Calculated properties

With PBEsol ΔSCF on r²SCAN+rVV10 geometries, we obtain for a C atom (in CH3; bonded to 3 H, and to O of the surface) of reacted AlMeCl2 (split into AlCl2 (on Ir and O) and CH3 (on O)) on 0.25 ML O(fcc)/Ir(111)-(2×2) (surface coverage 0.98 nm⁻²) (remark: not checked against measurements; other products may be lower) a core-level C 1s binding-energy shift (relative to C bonded to 3 H and Al in gaseous AlMeCl2, after adding the adsorbate-free surface's work function) of 0.51 eV.

Calculations on a C atom (in C3H6O2; bonded to 2 H and 2 C) of reacted EtCOOH (inserted into a surface Si-Si bond) on Cl–Si(100)(2×1) with one Si–Cl bond per dimer atom (surface coverage 0.85 nm⁻²) with PBEsol ΔSCF on r²SCAN+rVV10 geometries (remark: not checked against measurements; other products may be lower) yield a core-level C 1s binding-energy shift (relative to C bonded to 2 H and 2 C in gaseous EtCOOH) of -1.27 eV.

With r²SCAN ΔSCF on r²SCAN+rVV10 geometries, we obtain for a C atom (in C2H5Zn; bonded to 3 H and C) of the adsorbed product of the step O-H* + ZnEt2 → O-ZnEt* + C2H6 on hydroxyl-terminated α-Al2O3(0001) at a bridging OH coverage of 15.3 nm⁻² (surface coverage 0.73 nm⁻²) (remark: not checked against measurements; the product may have lower forms) a core-level C 1s binding-energy shift (relative to C bonded to 3 H and C in gaseous ZnEt2) of -1.38 eV, an initial-state part of the C 1s shift (relative to C bonded to 3 H and C in gaseous ZnEt2) of -0.55 eV and a final-state (screening) part of the C 1s shift (relative to C bonded to 3 H and C in gaseous ZnEt2) of -0.83 eV.

With RPBE ΔSCF on r²SCAN+rVV10 geometries, we obtain for a C atom (bonded to 3 H and N; one of 3 alike) of intact adsorbed AlH3(NMe3) on (2×2)-O/Ru(0001) (0.25 ML, hcp hollow) (surface coverage 0.99 nm⁻²) (remark: not checked against measurements; at best metastable, as a reacted form is lower; the hole is probably overscreened in this small cell) a core-level C 1s binding-energy shift (relative to C bonded to 3 H and N in gaseous AlH3(NMe3), after adding the adsorbate-free surface's work function) of -1.18 eV.